{"compound": "Ru", "space_group": "P63/mmc", "system": "solute Mn on the (0001) surface, unreconstructed, with the A step (close-packed, with a square microfacet), on the vicinal (01-19) surface with terraces 10.5 Å wide on average, between A and B steps in turn, one Mn per 8.1 Å of step, relative to Mn in place of a top-layer Ru atom in the terrace's middle", "method": "GGA-PBEsol", "remark": "not checked against measurements", "substitutional site energy at a step-edge Ru position [eV]": -0.24, "relative energy of the solute on a first-layer Ru lattice site at the base of the step [eV]": 0.10, "energy of the adatom site at the step, with the extra Ru atom at its bulk chemical potential [eV]": -0.18, "E_site (solute adatom on the terrace, μ_Ru = E_bulk per atom) [eV]": 0.86}